Relaxed structures from a DFT study of interstitial H near the interface of amorphous Al2O3 on monolayer MoS2

They can include metastable forms and reference structures, such as a clean host or a free molecule. Learned potentials proposed many of the starting structures, and made any amorphous part.

A periodic cell (Al60H9Mo16O94S32, net moment 1 μB), relaxed in r2SCAN+rVV10:
211
Lattice="12.6898 0 0 0 10.9897 0 0 0 19.6064" pbc="T T T"
S 3.65 1.705 1.518
S 6.816 1.707 1.521
S 9.982 1.707 1.529
S 2.048 4.453 1.528
S 5.231 4.451 1.519
S 8.399 4.456 1.518
S 11.575 4.458 1.513
S 0.47 7.205 1.504
S 3.656 7.19 1.512
S 6.817 7.199 1.53
S 9.974 7.21 1.522
S 2.07 9.943 1.537
S 5.241 9.944 1.517
S 8.398 9.946 1.527
S 11.536 9.943 1.546
S 0.44 1.711 1.602
Mo 2.069 0.796 3.081
Mo 5.229 0.787 3.073
Mo 8.395 0.789 3.078
Mo 11.548 0.776 3.101
Mo 3.643 3.536 3.075
Mo 6.815 3.539 3.077
Mo 0.462 3.564 3.1
Mo 9.988 3.551 3.074
Mo 2.056 6.29 3.065
Mo 5.232 6.274 3.079
Mo 8.399 6.28 3.077
Mo 11.574 6.293 3.059
Mo 0.45 9.023 3.07
Mo 3.665 9.015 3.069
Mo 6.819 9.031 3.083
Mo 9.973 9.031 3.095
S 0.467 1.709 4.642
S 3.652 1.704 4.624
S 6.811 1.707 4.634
S 9.978 1.721 4.628
S 5.228 4.445 4.634
S 2.064 4.471 4.632
S 8.402 4.452 4.635
S 11.565 4.49 4.616
S 0.471 7.198 4.622
S 3.645 7.192 4.629
S 6.816 7.196 4.638
S 9.989 7.195 4.631
S 2.056 9.926 4.59
S 5.231 9.948 4.631
S 11.57 9.935 4.647
S 8.393 9.952 4.647
H 2.01 10.696 6.582
H 8.359 6.98 6.771
H 8.842 1.595 6.93
H 3.179 2.294 7.309
O 11.389 3.482 7.303
O 2.223 2.624 7.378
O 2.229 10.919 7.504
O 11.654 6.522 7.741
O 8.535 6.887 7.721
O 10.538 9.119 7.724
O 12.284 0.638 7.829
O 9.327 1.551 7.759
O 4.719 2.054 7.811
O 0.726 8.875 7.896
Al 11.086 1.973 8.016
O 6.686 4.555 8.028
O 3.91 4.82 8.055
O 1.083 5.325 8.065
Al 12.02 4.814 8.164
Al 10.241 7.508 8.205
Al 11.983 9.87 8.24
Al 1.264 1.335 8.259
Al 0.738 7.114 8.3
O 2.731 7.578 8.324
Al 5.286 3.617 8.396
Al 2.276 4.098 8.395
O 4.572 9.918 8.407
Al 2.474 9.37 8.46
Al 7.144 6.082 8.601
O 5.645 7.151 8.568
Al 5.192 0.619 8.683
Al 3.988 6.44 8.735
O 6.848 1.115 9.166
O 0.481 2.749 9.264
Al 5.534 8.748 9.336
Al 8.606 1.455 9.415
O 2.284 1.106 9.71
O 10.667 1.941 9.774
O 11.582 4.726 9.899
O 10.119 7.167 9.92
O 0.223 7.275 10.023
O 12.029 9.938 10.047
O 2.699 3.816 10.091
O 9.32 0.008 10.174
O 5.298 3.437 10.214
O 6.877 9.368 10.242
O 2.144 9.641 10.245
O 7.599 6.198 10.324
O 4.849 0.552 10.501
O 3.756 6.183 10.508
Al 1.698 2.504 10.632
O 8.027 2.601 10.673
Al 11.819 3.062 10.656
Al 11.532 6.305 10.747
Al 11.069 0.268 10.785
Al 6.228 1.932 10.846
Al 3.115 0.141 10.932
O 4.64 8.605 10.851
Al 0.551 8.818 10.907
Al 4.028 4.484 11.097
Al 8.209 10.086 11.114
Al 8.95 7.122 11.315
O 12.482 1.196 11.393
Al 3.414 7.592 11.588
Al 5.615 9.99 11.7
O 0.576 3.317 11.834
Al 6.846 5.605 11.784
O 9.156 8.807 11.852
O 7.05 0.209 11.993
O 2.575 1.679 12.131
Al 8.862 3.131 12.093
O 10.6 3.437 12.055
O 10.202 6.143 12.123
O 1.755 7.925 12.135
O 5.325 4.987 12.34
O 12.559 5.715 12.288
O 12.048 8.433 12.351
O 3.889 10.34 12.413
O 10.562 10.819 12.52
O 5.837 2.281 12.622
O 2.902 4.394 12.62
O 7.707 4.324 12.732
O 7.728 6.791 12.768
Al 0.685 1.623 12.871
Al 10.54 9.114 13.044
Al 1.031 4.466 13.112
Al 10.987 4.869 13.085
O 8.798 1.818 13.236
Al 0.459 7.187 13.152
O 6.218 9.068 13.152
O 4.039 7.171 13.258
Al 7.072 1.27 13.617
Al 3.192 2.733 13.637
O 1.347 0.058 13.691
Al 10.306 1.066 13.719
Al 6 3.784 13.662
Al 3.09 10.852 13.832
Al 3.427 5.622 13.974
O 11.985 1.571 14.111
Al 8.23 5.689 14.053
Al 4.878 8.485 14.101
O 1.474 2.878 14.151
O 1.598 5.895 14.155
O 12.211 4.358 14.342
O 9.677 4.701 14.322
O 4.312 3.924 14.537
O 9.46 8.616 14.475
O 3.728 1.295 14.626
H 6.076 6.218 14.708
O 12.121 7.16 14.703
Al 7.484 9.164 14.716
O 6.863 2.697 14.815
O 6.541 5.366 14.792
O 6.928 10.929 14.798
O 3.663 9.549 14.911
O 11.684 9.768 14.929
Al 0.251 10.96 15.063
O 9.765 0.448 15.232
Al 12.604 2.83 15.412
O 6.019 8.177 15.42
Al 0.063 5.646 15.696
O 3.801 6.031 15.699
O 8.501 6.5 15.707
Al 10.146 7.139 15.775
Al 12.55 8.393 16.016
Al 10.036 9.81 16.035
Al 9.935 4.335 16.07
O 1.184 9.606 16.08
O 0.535 1.282 16.251
O 10.824 2.816 16.281
Al 4.09 1.419 16.373
O 11.016 5.677 16.414
O 8.231 9.617 16.397
O 0.68 4.124 16.527
Al 4.283 4.44 16.453
Al 2.89 9.552 16.495
Al 7.076 0.037 16.637
Al 6.987 2.764 16.593
Al 9.857 1.396 16.713
Al 7.17 5.513 16.732
O 1.002 6.984 16.659
O 3.332 2.942 16.789
O 8.342 4.127 16.802
O 10.901 8.355 16.786
O 5.744 1.345 16.858
O 5.899 4.156 17.015
Al 2.716 6.664 16.992
O 8.155 1.458 17.131
Al 5.585 8.103 17.146
O 3.024 0.199 17.192
O 3.67 8.175 17.297
O 10.558 10.972 17.495
Al 1.987 3.756 17.616
O 5.936 9.812 17.626
Al 1.378 0.782 17.694
O 6.376 6.714 17.684
O 2.982 5.167 17.865
H 11.326 10.805 18.077
H 5.477 10.205 18.38
O 0.362 10.692 18.55
O 1.53 2.344 18.585
H 1.038 2.329 19.44
H 0.599 10.225 19.355

A periodic cell (Al60H9Mo16O94S32, charge -1), relaxed in r2SCAN+rVV10:
211
Lattice="12.6898 0 0 0 10.9897 0 0 0 19.6064" pbc="T T T"
S 3.559 1.645 1.491
S 6.725 1.647 1.495
S 9.893 1.647 1.504
S 1.958 4.394 1.501
S 5.14 4.394 1.491
S 8.307 4.397 1.494
S 11.485 4.396 1.49
S 0.379 7.145 1.475
S 3.564 7.137 1.487
S 6.724 7.143 1.502
S 9.885 7.154 1.496
S 1.985 9.882 1.503
S 5.144 9.884 1.5
S 8.307 9.889 1.503
S 11.45 9.891 1.513
S 0.351 1.661 1.564
Mo 1.969 6.233 3.041
Mo 11.483 6.233 3.038
Mo 0.366 8.971 3.038
Mo 1.972 0.735 3.051
Mo 5.14 0.731 3.054
Mo 8.305 0.732 3.059
Mo 11.47 0.726 3.075
Mo 0.373 3.499 3.08
Mo 3.554 3.478 3.052
Mo 6.723 3.479 3.055
Mo 9.898 3.489 3.053
Mo 5.139 6.219 3.057
Mo 8.308 6.225 3.055
Mo 3.566 8.96 3.055
Mo 6.727 8.974 3.064
Mo 9.888 8.977 3.072
S 3.557 1.643 4.602
S 6.72 1.649 4.617
S 0.38 1.652 4.627
S 9.888 1.659 4.615
S 1.974 4.414 4.614
S 5.136 4.387 4.616
S 8.31 4.393 4.616
S 11.474 4.426 4.603
S 0.381 7.145 4.599
S 3.552 7.133 4.614
S 6.724 7.138 4.619
S 9.901 7.139 4.611
S 1.956 9.871 4.569
S 5.138 9.891 4.619
S 8.305 9.895 4.63
S 11.486 9.882 4.624
H 2.004 10.607 6.564
H 8.408 6.949 6.797
H 9.214 2.162 7.171
H 3.279 2.348 7.287
O 2.301 2.643 7.319
O 11.388 3.563 7.361
O 2.348 10.897 7.423
O 11.68 6.616 7.719
O 10.582 9.17 7.678
O 12.405 0.649 7.837
O 4.769 2.063 7.756
O 8.566 6.901 7.751
O 9.57 1.694 7.932
O 0.79 8.916 7.861
O 6.682 4.581 8.005
O 3.884 4.803 8.097
O 1.102 5.362 8.062
Al 1.409 1.31 8.187
Al 12.029 4.931 8.156
Al 10.266 7.583 8.238
Al 12.036 9.894 8.238
Al 11.399 2.097 8.269
Al 0.809 7.166 8.312
O 2.772 7.588 8.298
Al 5.286 3.63 8.399
O 4.622 9.911 8.422
Al 2.223 4.058 8.454
Al 2.567 9.386 8.468
Al 7.162 6.087 8.638
O 5.662 7.152 8.583
Al 5.216 0.636 8.678
Al 3.999 6.431 8.764
O 6.886 1.088 9.099
O 0.52 2.756 9.133
Al 8.591 1.416 9.41
Al 5.604 8.753 9.368
O 2.385 1.112 9.644
O 11.604 4.886 9.896
O 10.138 7.267 9.946
O 10.958 1.965 10.025
O 0.29 7.334 10.018
O 12.064 9.91 10.024
O 2.632 3.745 10.137
O 9.418 0.065 10.191
O 5.291 3.425 10.194
O 2.222 9.659 10.23
O 7.624 6.203 10.344
O 6.975 9.345 10.256
O 4.893 0.611 10.472
O 3.726 6.172 10.513
Al 1.593 2.369 10.641
O 8.052 2.583 10.651
Al 11.28 0.298 10.849
Al 11.743 3.368 10.777
Al 11.579 6.474 10.824
Al 3.176 0.179 10.94
Al 6.224 1.947 10.873
O 4.721 8.579 10.876
Al 0.634 8.865 10.936
Al 3.996 4.45 11.104
Al 8.299 10.12 11.129
O 0.244 0.894 11.406
Al 8.96 7.184 11.371
Al 3.472 7.59 11.621
O 0.498 3.258 11.841
Al 6.838 5.628 11.816
Al 5.686 9.925 11.787
O 9.222 8.864 11.922
O 7.082 0.182 12.012
O 2.624 1.671 12.143
Al 8.834 3.151 12.099
O 10.544 3.597 12.094
O 1.817 7.962 12.142
O 10.272 6.277 12.153
O 5.308 4.986 12.318
O 12.607 5.724 12.296
O 12.109 8.404 12.341
O 3.959 10.37 12.386
O 10.688 10.847 12.522
O 5.898 2.301 12.635
O 2.905 4.354 12.609
O 7.704 4.335 12.701
O 7.752 6.818 12.762
Al 0.808 1.535 12.939
Al 1.046 4.446 13.129
Al 10.646 9.132 13.122
O 8.833 1.817 13.221
Al 10.965 5 13.161
Al 0.574 7.169 13.2
O 6.256 9.02 13.227
O 4.087 7.173 13.255
Al 7.09 1.258 13.645
Al 3.234 2.743 13.636
Al 10.333 1.071 13.717
O 1.458 0.026 13.849
Al 6.062 3.829 13.754
Al 3.217 10.851 13.852
Al 3.529 5.603 13.963
O 12.014 1.572 14.069
O 1.489 2.867 14.148
Al 8.106 5.757 14.134
O 1.681 5.865 14.13
Al 4.958 8.375 14.215
O 9.63 4.833 14.342
O 12.196 4.384 14.36
O 4.316 3.918 14.534
O 9.491 8.616 14.53
O 3.811 1.323 14.602
O 12.212 7.145 14.724
O 6.878 2.618 14.848
O 6.57 5.26 14.813
Al 7.51 9.146 14.795
O 6.995 10.913 14.83
O 3.832 9.61 14.924
O 11.711 9.729 14.853
Al 0.243 10.942 15.11
O 9.806 0.443 15.227
Al 12.561 2.831 15.396
H 2.336 7.952 15.535
O 6.084 8.239 15.548
O 3.893 6.049 15.674
Al 12.659 5.631 15.807
O 8.421 6.578 15.768
Al 10.045 7.184 15.859
Al 10.062 9.825 16.049
Al 9.842 4.368 16.065
Al 12.579 8.332 16.078
O 10.758 2.848 16.219
O 0.458 1.298 16.258
Al 4.092 1.37 16.366
Al 4.253 4.452 16.447
Al 2.843 9.361 16.383
O 1.031 9.733 16.384
O 10.925 5.707 16.45
O 8.292 9.639 16.466
Al 6.962 2.761 16.617
O 0.591 4.078 16.553
Al 7.029 5.512 16.614
Al 7.085 0.02 16.683
Al 9.832 1.421 16.69
O 3.327 2.903 16.758
O 8.283 4.138 16.822
Al 2.668 6.755 16.804
O 10.915 8.385 16.811
O 5.737 1.298 16.901
O 0.825 6.89 16.863
O 3.025 0.108 17.107
O 5.838 4.104 17.056
O 8.154 1.459 17.169
Al 5.585 8.089 17.247
O 3.735 8.181 17.439
O 10.594 0.043 17.499
Al 1.971 3.711 17.544
Al 1.372 0.633 17.602
O 2.904 5.179 17.72
O 6.358 6.666 17.745
O 6.034 9.803 17.756
H 11.367 10.951 18.089
H 5.346 10.278 18.236
O 1.565 2.256 18.52
H 0.372 9.899 18.839
O 0.361 10.858 18.803
H 0.965 2.256 19.286

A periodic cell (Al60H9Mo16O94S32, charge -1), relaxed in r2SCAN+rVV10:
211
Lattice="12.6898 0 0 0 10.9897 0 0 0 19.6064" pbc="T T T"
S 3.584 1.612 1.542
S 6.748 1.61 1.537
S 9.921 1.609 1.539
S 5.159 4.351 1.541
S 8.332 4.356 1.529
S 11.521 4.352 1.527
S 0.418 7.099 1.508
S 3.59 7.092 1.53
S 6.747 7.103 1.54
S 9.915 7.112 1.523
S 2.015 9.843 1.54
S 5.169 9.849 1.547
S 8.332 9.851 1.534
S 11.487 9.852 1.537
S 0.386 1.621 1.606
S 1.987 4.342 1.57
Mo 2.001 0.692 3.097
Mo 5.167 0.694 3.101
Mo 8.331 0.691 3.093
Mo 11.5 0.683 3.107
Mo 3.579 3.437 3.113
Mo 6.752 3.44 3.098
Mo 0.402 3.457 3.133
Mo 9.925 3.453 3.087
Mo 1.998 6.187 3.086
Mo 5.167 6.179 3.1
Mo 8.338 6.185 3.087
Mo 11.514 6.195 3.066
Mo 0.397 8.929 3.07
Mo 3.592 8.919 3.096
Mo 6.758 8.935 3.1
Mo 9.919 8.939 3.095
S 9.918 1.62 4.641
S 11.496 4.396 4.637
S 0.406 7.106 4.633
S 9.932 7.104 4.636
S 1.983 9.824 4.612
S 0.406 1.605 4.669
S 3.583 1.598 4.656
S 6.752 1.611 4.66
S 1.997 4.377 4.673
S 5.169 4.351 4.665
S 8.341 4.359 4.654
S 3.58 7.092 4.657
S 6.757 7.1 4.654
S 5.169 9.848 4.66
S 11.515 9.838 4.651
S 8.34 9.853 4.662
H 1.895 10.684 6.609
H 8.331 7.158 6.774
H 9.09 1.63 6.966
H 3.243 2.431 7.306
O 11.411 3.547 7.346
O 2.276 2.715 7.371
O 2.295 10.98 7.439
O 10.573 9.219 7.644
O 11.654 6.639 7.666
O 8.526 7.02 7.711
O 12.385 0.71 7.816
O 9.487 1.585 7.842
O 4.801 2.184 7.771
O 0.774 8.973 7.836
O 6.635 4.703 7.935
O 1.08 5.408 8.049
Al 11.22 2.047 8.147
O 3.837 4.897 8.089
Al 12.014 4.953 8.113
Al 1.371 1.388 8.242
Al 10.254 7.626 8.191
Al 12.027 9.943 8.205
Al 0.798 7.217 8.277
O 2.735 7.652 8.264
O 6.97 0.539 8.443
Al 5.247 3.77 8.374
Al 5.253 0.662 8.53
Al 2.198 4.129 8.513
Al 2.569 9.457 8.471
O 4.503 9.96 8.475
Al 7.128 6.194 8.586
O 5.626 7.255 8.588
Al 3.968 6.521 8.752
Al 8.389 1.121 9.197
O 0.584 2.848 9.23
Al 5.574 8.849 9.404
O 2.4 1.157 9.67
O 11.605 4.875 9.846
O 10.943 1.941 9.907
O 10.14 7.272 9.89
O 0.265 7.376 9.978
O 12.045 9.958 9.986
O 9.365 0.029 10.183
O 5.297 3.662 10.197
O 2.682 3.85 10.198
O 4.978 0.854 10.324
O 7.625 6.218 10.278
O 2.243 9.687 10.252
O 6.954 9.3 10.366
O 7.817 2.312 10.471
O 3.647 6.29 10.497
Al 11.844 3.299 10.641
Al 1.695 2.451 10.675
Al 11.245 0.329 10.813
Al 11.571 6.452 10.757
Al 3.306 0.251 10.909
Al 6.015 2.192 10.939
O 4.687 8.637 10.911
Al 0.576 8.919 10.904
Al 3.969 4.643 11.19
Al 8.295 10.098 11.193
Al 8.969 7.142 11.302
O 0.183 0.94 11.404
Al 3.33 7.72 11.568
Al 6.876 5.567 11.739
O 0.532 3.281 11.846
Al 8.809 2.983 11.851
O 10.532 3.486 11.945
O 9.212 8.805 11.902
Al 5.764 9.735 11.953
O 2.685 1.742 12.133
O 10.26 6.189 12.059
O 1.683 8.065 12.136
O 7.092 0.005 12.193
O 12.601 5.732 12.229
O 5.34 5.045 12.345
O 11.998 8.413 12.284
O 4.104 10.509 12.389
O 7.698 4.179 12.474
O 10.656 10.848 12.491
O 5.824 2.274 12.684
O 2.899 4.479 12.729
O 7.803 6.724 12.701
Al 0.816 1.562 12.91
Al 10.928 4.883 13.041
O 8.828 1.763 13.101
Al 1.04 4.49 13.108
Al 0.433 7.213 13.131
Al 10.573 9.144 13.074
O 3.855 7.24 13.168
O 6.245 8.794 13.361
Al 7.11 1.205 13.645
Al 10.343 1.087 13.687
Al 3.261 2.738 13.656
Al 6.145 3.825 13.71
O 1.503 0.042 13.772
Al 3.259 10.781 13.874
O 12.042 1.556 14.067
O 1.515 2.878 14.146
Al 3.401 5.78 14.139
Al 8.193 5.804 14.126
O 1.509 5.99 14.166
O 12.189 4.355 14.273
O 9.639 4.783 14.284
Al 4.947 8.073 14.351
O 4.43 3.855 14.523
O 9.479 8.692 14.519
O 3.765 1.279 14.698
O 12.041 7.19 14.677
O 6.965 2.601 14.818
O 6.707 5.204 14.787
Al 7.491 9.165 14.855
O 3.692 9.422 14.93
O 11.741 9.778 14.881
O 6.955 10.912 14.875
H 4.755 6.588 15.059
Al 0.318 10.956 15.063
O 9.79 0.473 15.199
Al 12.621 2.841 15.37
Al 0.067 5.664 15.65
O 8.513 6.612 15.735
O 6.094 8.407 15.7
Al 10.184 7.173 15.766
Al 9.926 4.366 16.021
O 3.21 5.498 16.031
Al 12.551 8.401 15.997
Al 10.059 9.843 16.04
O 0.545 1.29 16.237
O 10.821 2.839 16.203
O 1.165 9.634 16.204
Al 4.395 4.23 16.263
O 11.02 5.688 16.394
Al 4.102 1.384 16.451
O 0.66 4.121 16.472
Al 2.907 9.466 16.5
O 8.309 9.68 16.513
Al 7.057 2.757 16.584
Al 7.121 5.51 16.593
Al 7.085 0.02 16.721
Al 9.866 1.43 16.671
O 0.91 7.028 16.671
O 8.37 4.148 16.807
O 10.929 8.401 16.796
O 5.763 1.32 16.922
O 3.366 2.939 16.927
O 5.923 4.093 17.019
O 3.038 0.139 17.229
O 8.19 1.461 17.182
Al 2.522 6.558 17.282
Al 5.59 8.079 17.317
O 3.617 8.061 17.36
O 10.628 0.055 17.47
Al 1.956 3.846 17.624
Al 1.39 0.77 17.668
O 6.343 6.617 17.717
O 5.983 9.787 17.866
H 11.404 10.93 18.048
O 1.487 2.353 18.549
O 2.379 5.298 18.463
H 5.52 10.222 18.59
O 0.39 10.824 18.729
H 0.493 9.877 18.837
H 0.934 2.365 19.347

A periodic cell (Al60H9Mo16O94S32, net moment 1 μB), relaxed in r2SCAN+rVV10:
211
Lattice="12.6898 0 0 0 10.9897 0 0 0 19.6064" pbc="T T T"
S 3.553 1.629 1.516
S 6.715 1.629 1.51
S 9.888 1.628 1.512
S 1.956 4.369 1.539
S 5.128 4.372 1.516
S 8.299 4.377 1.505
S 11.486 4.375 1.501
S 0.384 7.122 1.486
S 3.559 7.112 1.505
S 6.716 7.118 1.523
S 9.88 7.13 1.501
S 1.983 9.863 1.522
S 5.136 9.864 1.516
S 8.3 9.867 1.51
S 11.451 9.87 1.516
S 0.355 1.638 1.58
Mo 11.481 6.216 3.043
Mo 0.363 8.949 3.05
Mo 1.969 0.713 3.074
Mo 5.135 0.71 3.073
Mo 8.298 0.71 3.066
Mo 11.466 0.703 3.082
Mo 0.369 3.478 3.102
Mo 3.547 3.456 3.084
Mo 6.72 3.459 3.073
Mo 9.892 3.472 3.061
Mo 1.966 6.211 3.063
Mo 5.132 6.199 3.079
Mo 8.306 6.203 3.068
Mo 3.562 8.936 3.07
Mo 6.723 8.953 3.075
Mo 9.885 8.957 3.074
S 0.372 1.628 4.642
S 3.554 1.618 4.628
S 6.719 1.627 4.632
S 9.884 1.639 4.614
S 1.964 4.395 4.642
S 5.135 4.367 4.64
S 8.309 4.374 4.63
S 11.465 4.414 4.609
S 0.373 7.126 4.611
S 3.547 7.113 4.636
S 6.723 7.119 4.634
S 9.9 7.122 4.616
S 1.952 9.845 4.588
S 5.136 9.867 4.634
S 8.305 9.873 4.636
S 11.48 9.86 4.629
H 1.915 10.643 6.597
H 8.301 7.155 6.749
H 9.038 1.673 6.944
H 3.22 2.402 7.294
O 2.251 2.692 7.346
O 11.41 3.524 7.314
O 2.283 10.944 7.442
O 10.552 9.199 7.639
O 11.65 6.626 7.664
O 8.497 7.002 7.685
O 12.366 0.679 7.805
O 9.447 1.607 7.812
O 4.741 2.146 7.796
O 6.608 4.666 7.938
O 0.759 8.945 7.862
O 1.067 5.39 8.045
Al 11.196 2.02 8.096
O 3.818 4.878 8.116
Al 12.003 4.933 8.077
Al 1.355 1.36 8.215
Al 10.233 7.6 8.158
Al 12.006 9.914 8.206
Al 0.783 7.192 8.298
O 2.711 7.628 8.337
Al 5.22 3.732 8.367
O 6.925 0.616 8.518
Al 2.173 4.099 8.491
Al 2.53 9.437 8.503
O 4.465 9.932 8.529
Al 5.204 0.638 8.57
Al 7.103 6.168 8.556
O 5.594 7.225 8.624
Al 3.939 6.491 8.8
Al 8.382 1.18 9.2
O 0.566 2.825 9.21
Al 5.512 8.804 9.446
O 2.402 1.15 9.645
O 11.592 4.851 9.815
O 10.924 1.921 9.861
O 10.125 7.221 9.856
O 0.258 7.348 10.012
O 12.015 9.92 9.992
O 9.335 0.046 10.15
O 5.271 3.599 10.194
O 2.649 3.832 10.182
O 7.61 6.205 10.247
O 2.183 9.707 10.284
O 4.959 0.78 10.395
O 6.873 9.357 10.385
O 7.814 2.352 10.512
Al 1.667 2.426 10.646
Al 11.826 3.27 10.588
O 3.684 6.247 10.569
Al 11.545 6.412 10.718
Al 11.226 0.323 10.774
Al 3.233 0.23 10.925
Al 6.011 2.147 10.947
Al 0.588 8.899 10.917
O 4.654 8.599 10.988
Al 3.964 4.567 11.155
Al 8.268 10.122 11.159
Al 8.956 7.141 11.258
O 0.177 0.919 11.366
Al 6.839 5.605 11.709
Al 3.423 7.597 11.738
O 0.497 3.252 11.818
O 9.223 8.814 11.797
Al 8.794 3.022 11.879
O 10.52 3.478 11.901
Al 5.707 9.854 11.892
O 2.661 1.735 12.117
O 10.233 6.187 12.063
O 7.095 0.063 12.202
O 12.572 5.702 12.226
O 1.752 7.96 12.199
O 5.325 5.02 12.326
O 12.038 8.447 12.319
O 4.042 10.507 12.421
O 10.608 10.891 12.45
O 7.717 4.269 12.523
O 5.803 2.319 12.695
O 2.867 4.447 12.688
O 7.756 6.789 12.653
Al 0.789 1.535 12.879
Al 10.937 4.853 13.005
Al 10.542 9.191 13.015
Al 0.997 4.432 13.077
Al 0.403 7.178 13.121
O 8.799 1.824 13.157
O 6.163 8.936 13.334
O 3.996 7.148 13.438
Al 3.241 2.738 13.634
Al 10.3 1.079 13.696
Al 7.088 1.268 13.663
Al 6.097 3.888 13.714
O 1.482 0.04 13.758
Al 3.229 10.82 13.909
O 12.018 1.516 14.047
Al 8.227 5.73 13.978
O 1.496 2.85 14.115
Al 3.321 5.634 14.118
O 9.659 4.673 14.24
O 1.486 5.891 14.183
O 12.175 4.299 14.258
Al 4.952 8.283 14.431
O 9.303 8.959 14.369
O 4.343 3.969 14.546
Al 7.481 9.221 14.617
O 3.768 1.332 14.687
O 11.954 7.108 14.652
O 6.889 2.666 14.835
O 6.694 5.301 14.758
O 11.672 9.741 14.82
O 6.958 10.947 14.905
O 3.73 9.504 15.02
Al 0.264 10.927 15.027
O 9.732 0.459 15.213
Al 12.629 2.789 15.35
O 8.666 6.603 15.521
Al 0.093 5.586 15.63
O 6.233 8.217 15.632
Al 10.334 6.975 15.776
O 3.593 5.947 15.912
Al 10.014 9.781 15.943
Al 9.977 4.251 15.954
Al 12.536 8.376 15.961
O 1.112 9.636 16.083
O 0.505 1.26 16.217
O 10.86 2.752 16.208
Al 4.424 4.428 16.325
Al 4.074 1.488 16.445
O 0.723 4.07 16.424
O 11.08 5.527 16.432
Al 7.307 5.547 16.515
Al 7.047 2.841 16.6
O 0.85 6.966 16.589
Al 2.821 9.537 16.565
O 8.225 9.561 16.579
Al 7.058 0.15 16.719
Al 9.881 1.375 16.699
O 8.421 4.122 16.726
O 10.876 8.339 16.709
O 5.741 1.438 16.918
O 3.403 3.078 16.89
O 5.985 4.286 17.037
O 2.989 0.248 17.191
O 8.191 1.5 17.169
Al 2.512 6.694 17.234
Al 6.972 8.378 17.234
O 10.577 10.929 17.439
Al 1.953 3.831 17.639
O 3.153 8.249 17.597
Al 1.334 0.788 17.667
O 7.269 6.782 17.771
O 6.261 9.924 17.89
H 11.341 10.762 18.026
O 2.514 5.308 18.268
H 5.586 7.355 18.445
H 5.452 10.026 18.4
O 1.474 2.358 18.542
O 0.34 10.758 18.634
H 0.655 9.953 19.05
H 0.983 2.355 19.386
